DFT results

AlMg3NiCe (Cmcm, orthorhombic) by MACE-MPA-0 (machine-learned potential) (remark: without LO-TO splitting) -> highest phonon wavenumber at q = 0 (without LO–TO splitting) 304 cm^-1
YCo (Cmcm), on the lattice of YAl by HSE06 (remark: doubtful: it relaxed to a cell whose proportions differ from the given one's by over 8%) -> density of states within about 0.2 eV of the Fermi energy 0.666 states/eV per atom, degree of spin polarisation around EF -24.43 %, maximum local spin moment 2.081 Bohr magnetons
Be2Zn3S3Te2 (R3m) by MACE-MPA-0 (machine-learned potential) -> elastic stiffness coefficient c44 21.62 GPa, polycrystalline Poisson's ratio ν (Hill average) 0.321, polycrystalline longitudinal sound velocity 4.374 km/s, transverse acoustic velocity vT in polycrystalline form 2.245 km/s, elastic-constant Debye temperature TD 270.4 K
Hf2Mn3Ga (R-3m) by PET-OMat-S (machine-learned potential) -> Voigt–Reuss–Hill shear modulus 68.00 GPa, Young's modulus (Voigt–Reuss–Hill average) 177.8 GPa, elastic stiffness coefficient c11 242.8 GPa, elastic stiffness coefficient c12 120.6 GPa, elastic stiffness coefficient c13 96.51 GPa, elastic stiffness coefficient c33 268.6 GPa
TiMnRh2 (P4/mmm) by PBEsol (remark: not the ground state) -> atomic volume 14 A^3/atom
Rb2GeSb2 (Ibam, orthorhombic), on the lattice of Rb2SnSb2 by HSE06 -> bulk modulus B 11 GPa
MnFe2Al (P4/mmm), on the lattice of MnFe2Ga by PBEsol -> orbital contribution to the magnetic moment of the most magnetic element 0.013 Bohr magnetons
ordered AlP0.625As0.375 (Amm2, orthorhombic), on the lattice of Al8P5Sb3 by HSE06 -> bulk modulus B 56 GPa
YPt2B2C (I4/mmm), +1% uniaxial strain along [001] by r²SCAN -> ⟨ε⊥⟩ -0.250 %
Ga2Ir (C2/m, monoclinic) by TM -> density of states within about 0.2 eV of the Fermi energy 0.243 states/eV per atom
In4Pd2CaSrSi2 (C2, monoclinic) by HSEsol -> density of states within about 0.2 eV of the Fermi energy 0.216 states/eV per atom
VNaCs2I6 (P-3m1, trigonal), +3% shear strain between [1-100] and [0001] by r²SCAN -> mean nearest-neighbour distance 3.070 Å, shortest Na–X distance (X in the first shell) 3.090 Å, longest Na–X distance (X = first-shell neighbor) 3.113 Å
HfZrMoTiO8 (P222), +1.6% uniaxial strain along [010] by PBEsol -> atomic volume 11 A^3/atom
Pt5Ge (Cmmm, orthorhombic) by LDA -> density of states within about 0.2 eV of the Fermi energy 0.899 states/eV per atom
Mg2TiO4 (Imma), -2.4% biaxial strain in the (010) plane, other dimensions held by r2SCAN0 -> calculated Eg 6.2 eV
SnInHf (Cmcm, orthorhombic) by PET-MAD-S 1.6 (machine-learned potential) -> bulk modulus B 84 GPa
Cu6Pt5Ni3Co2 (P1, triclinic), P1 order with 62% unlike pairs by EAM (force field) -> E − E(P1 order, 59% unlike pairs) 7.533 meV atom⁻¹
Cd4Bi2O (I4/mmm) by r²SCAN -> ρ 8.742 g/cm³, mean nearest-neighbour distance 2.512 Å, a 4.787 Å, c lattice constant 14.65 Å, mean first-shell distance ⟨R⟩ for the Cd site 2.371 Å
CdHg3S2Se2 (Cmm2, orthorhombic) by r²SCAN -> bulk modulus B 54 GPa
BaTiO3 (barium titanate) (P3m1, trigonal) by r²SCAN -> ρ 5.616 g/cm³, mean nearest-neighbour distance 2.122 Å, a 3.565 Å, c lattice constant 6.265 Å, mean first-shell distance ⟨R⟩ for the O site 2.364 Å; vs experimental value: BaTiO3 (phase II): density 6.02 g/cm³ (calculated density, as from X-ray cell)
SbGaSeTe2 (R3m, rhombohedral) by rev-vdW-DF2 -> E_form -0.2 eV/atom
MgBa2P2 (Cmc21, orthorhombic) by r²SCAN -> electron effective mass 0.47 m₀
NbS (niobium monosulfide) (P-6m2, hexagonal), +0.75% uniaxial strain along [1-100] by r²SCAN -> density of states within about 0.2 eV of the Fermi energy 0.605 states/eV per atom, average band velocity magnitude at EF 5.724 10⁵ m/s, strain energy Es 0.697 meV atom⁻¹, σ (uniaxial, tension positive) 1.782 GPa
cubic titanium disulfide, -1.6% uniaxial strain along [001] by r2SCAN-L -> calculated Eg 0.0 eV; vs experimental value: unstrained TiS2 (C6, P-3m1): optical gap 0.7 eV (298 K, Ti1+xS2, x near 0)